Formula & Space group & System & Method & Remark & Result \\
\hline
CrNi$_{6}$Si & P4/mmm, no. 123 & - & MACE-MPA-0 (machine-learned potential) & - & lowest optical phonon frequency at Γ (imaginary shown as negative) 135.2 cm⁻¹ \\
Pb$_{3}$Hg$_{2}$S$_{5}$ & C2/m, no. 12 & - & SevenNet-l3i5 (machine-learned potential) & - & lowest optical phonon frequency at Γ (imaginary shown as negative) -32.22 cm⁻¹ \\
Sc$_{4}$CoCu$_{3}$ & P4/mmm, no. 123 & - & DFT-PBEsol & - & lowest optical phonon frequency at Γ (imaginary shown as negative) 74.49 cm⁻¹ \\
TiNbSb & P4/nmm & - & hybrid DFT (HSE06) & - & lowest optical phonon frequency at Γ (imaginary shown as negative) 105.7 cm⁻¹ \\
CdGaBiTe & R3m & - & PET-OMAD-S (machine-learned potential) & - & lowest optical phonon frequency at Γ (imaginary shown as negative) 27.56 cm⁻¹ \\
UCo$_{2}$Ge$_{2}$ & I4/mmm, no. 139 & +2.4% equibiaxial strain in (001), other strain components zero & SevenNet-l3i5 (machine-learned potential) & - & lowest optical phonon frequency at Γ (imaginary shown as negative) 42.39 cm⁻¹ \\
Pt2Ni2AgRu3 & I4mm & - & SevenNet-0 (machine-learned potential) & - & lowest optical phonon frequency at Γ (imaginary shown as negative) -132.2 cm⁻¹ \\
LiZr$_{2}$Mo & P4/mmm, no. 123 & - & PET-OMat-S (machine-learned potential) & - & lowest optical phonon frequency at Γ (imaginary shown as negative) 79.86 cm⁻¹ \\
ScCa$_{2}$TaO$_{6}$ & Fm$\bar{3}$m, no. 225 & - & BEEF-vdW & - & lowest optical phonon frequency at Γ (imaginary shown as negative) -216.0 cm⁻¹ \\
Fe$_{2}$Mn$_{7}$ & P$\bar{6}$2m, no. 189 & - & PET-OMat-S (machine-learned potential) & - & lowest optical phonon frequency at Γ (imaginary shown as negative) 87.49 cm⁻¹ \\
DyHgPb & F-43m & - & DFT-PBEsol & - & lowest optical phonon frequency at Γ (imaginary shown as negative) 90.95 cm⁻¹ \\
Sn$_{5}$S$_{4}$Se & I4/m, no. 87 & - & PET-OMat-S (machine-learned potential) & - & lowest optical phonon frequency at Γ (imaginary shown as negative) -56.96 cm⁻¹ \\
LaAu$_{4}$Sn$_{3}$ & P4/mmm, no. 123 & - & hybrid DFT (HSE06) & - & lowest optical phonon frequency at Γ (imaginary shown as negative) -41.00 cm⁻¹ \\
Mn2Fe3Rh2Ni3 & P4/mmm & - & PET-OMat-S (machine-learned potential) & - & lowest optical phonon frequency at Γ (imaginary shown as negative) 61.06 cm⁻¹ \\
Y$_{4}$PdCu$_{2}$Zn & R$\bar{3}$m, no. 166 & - & DFT-PBEsol & - & lowest optical phonon frequency at Γ (imaginary shown as negative) 61.59 cm⁻¹ \\
IrFeZn$_{6}$ & Pmm2, no. 25 & - & DFT-PBEsol & not the ground state & lowest optical phonon frequency at Γ (imaginary shown as negative) 70.48 cm⁻¹ \\
LiCe2RuO6 & C2/m & - & SevenNet-l3i5 (machine-learned potential) & - & lowest optical phonon frequency at Γ (imaginary shown as negative) 41.08 cm⁻¹ \\
SrCd$_{2}$F$_{6}$ & C2/m, no. 12 & - & SevenNet-0 (machine-learned potential) & - & lowest optical phonon frequency at Γ (imaginary shown as negative) 55.91 cm⁻¹ \\
NbMn$_{4}$Co & F$\bar{4}$3m, no. 216 & - & DFT-PBEsol & - & lowest optical phonon frequency at Γ (imaginary shown as negative) 143.5 cm⁻¹ \\
Y$_{4}$Co$_{2}$Sn$_{5}$ & C2/m, no. 12 & - & SevenNet-0 (machine-learned potential) & - & lowest optical phonon frequency at Γ (imaginary shown as negative) 44.94 cm⁻¹ \\
hcp magnesium metal & P6$_{3}$/mmc, no. 194 & +3% equibiaxial strain in (0001), other strain components zero & DFT (LDA) & - & lowest optical phonon frequency at Γ (imaginary shown as negative) 126.3 cm⁻¹ \\
AgZn$_{2}$AlTe$_{4}$ & I$\bar{4}$2m, no. 121 & - & DFT-PBEsol & - & lowest optical phonon frequency at Γ (imaginary shown as negative) 42.30 cm⁻¹ \\
Ta$_{2}$Nb$_{3}$ & I4/mmm, no. 139 & - & hybrid DFT (HSE06) & - & lowest optical phonon frequency at Γ (imaginary shown as negative) 56.61 cm⁻¹ \\
Ti10Zn8GaGe & I4/mmm & - & DFT-PBEsol & - & lowest optical phonon frequency at Γ (imaginary shown as negative) 68.63 cm⁻¹ \\
Pb$_{2}$WTiO$_{6}$ & C2/m, no. 12 & - & PET-OMat-S (machine-learned potential) & - & lowest optical phonon frequency at Γ (imaginary shown as negative) -321.0 cm⁻¹ \\
Sc$_{6}$SnGeSe$_{4}$ & C2/m, no. 12 & - & SevenNet-l3i5 (machine-learned potential) & - & lowest optical phonon frequency at Γ (imaginary shown as negative) 62.42 cm⁻¹ \\
yttrium disulfide & C2/m, no. 12 & - & DFT-PBEsol & - & lowest optical phonon frequency at Γ (imaginary shown as negative) 85.09 cm⁻¹; mean electronic dielectric constant ε$_{∞}$ 7.274; directionally averaged long-wavelength refractive index 2.697 \\
TaPd$_{7}$ & I4/mmm, no. 139 & - & EAM (force field) & - & lowest optical phonon frequency at Γ (imaginary shown as negative) 89.47 cm⁻¹ \\
CsAlTe$_{2}$ & Ama2, no. 40 & - & DFT-PBEsol & - & lowest optical phonon frequency at Γ (imaginary shown as negative) 20.40 cm⁻¹ \\
PbTa$_{7}$O$_{9}$ & P4/mmm, no. 123 & - & MACE-MPA-0 (machine-learned potential) & - & lowest optical phonon frequency at Γ (imaginary shown as negative) -64.81 cm⁻¹ \\
Ni$_{2}$CoAl$_{3}$ & P3m1, no. 156 & - & DFT-PBEsol & - & lowest optical phonon frequency at Γ (imaginary shown as negative) 78.23 cm⁻¹ \\
CsInBiH & P3m1 & - & MACE-MPA-0 (machine-learned potential) & - & lowest optical phonon frequency at Γ (imaginary shown as negative) 49.57 cm⁻¹ \\